Computed values

| Compound | Space group | System | Functional | Remark | Result |
|---|---|---|---|---|---|
| α-WC | - | isolated Si impurity | DFT (r2SCAN) | it replaces C; with a chemical potential of -0.35 eV for the replaced atom | heat of solution ΔH_sol from the pure element 3.12 eV |
| Zr6Co16Si7 | Fm-3m | dilute P solute | DFT (r2SCAN) | it replaces Si; with a chemical potential of -1.77 eV for the replaced atom | heat of solution ΔH_sol from the pure element -2.10 eV |
| tetragonal Pt2Si | - | isolated Co impurity | DFT (r2SCAN) | it replaces Pt; with a chemical potential of -0.92 eV for the replaced atom | heat of solution ΔH_sol from the pure element -0.07 eV |
| B20 CoSi | P213 | dilute Zn solute | DFT (r2SCAN) | it replaces Si; with a chemical potential of -0.96 eV for the replaced atom | heat of solution ΔH_sol from the pure element 0.28 eV |
| Re3As7 | Im-3m, cubic | isolated Mn impurity | DFT (r2SCAN) | it replaces As; with a chemical potential of 0.0 eV for the replaced atom | heat of solution ΔH_sol from the pure element -1.56 eV |
| Ti | P6/mmm | dilute Al solute | DFT (r2SCAN) | it replaces Ti | heat of solution ΔH_sol from the pure element -0.88 eV; ΔH_soln (at solute saturation) 0.30 eV; volume change -3.4 Å³ per solute atom |
| orthorhombic PdSe2 | Pbca | dilute Ca solute | r2SCAN+rVV10 | it replaces Pd; with a chemical potential of -0.94 eV for the replaced atom | heat of solution ΔH_sol from the pure element -3.19 eV |
| Ti6C2O | P42/mnm, tetragonal | dilute zirconium incorporated on the titanium sublattice (Zr_Ti) | DFT (r2SCAN) | with a chemical potential of -0.11 eV for the replaced atom | heat of solution ΔH_sol from the pure element 0.35 eV |
| SrCuSn2 | Cmcm | dilute Bi solute | DFT (r2SCAN) | it replaces Sn; with a chemical potential of -0.27 eV for the replaced atom | heat of solution ΔH_sol from the pure element -0.11 eV |
| cubic SnTe | - | isolated Cu impurity | r2SCAN+rVV10 | it replaces Sn; with a chemical potential of -0.49 eV for the replaced atom | heat of solution ΔH_sol from the pure element 0.28 eV |
| Nb3Se4 | P63/m | dilute Mg solute | DFT (r2SCAN) | it replaces Nb; with a chemical potential of -0.83 eV for the replaced atom | heat of solution ΔH_sol from the pure element -0.81 eV |
| BaTiCuAs2 | I-4m2 | dilute Sn solute | DFT (r2SCAN) | it replaces Ba; with a chemical potential of -2.31 eV for the replaced atom | heat of solution ΔH_sol from the pure element 0.50 eV |